crystal & space group & theory & computed difference between the direct and fundamental G0W0 band gaps without excitonic effects [eV] \\
\hline
beta-Ca2O4Si & #14 & G0W0@r2SCAN & 0.00 \\
H6Mg2Os & #225 & G0W0@r2SCAN & 0.02 \\
AlMg2O5Sc & #194 & G0W0@r2SCAN & 0.00 \\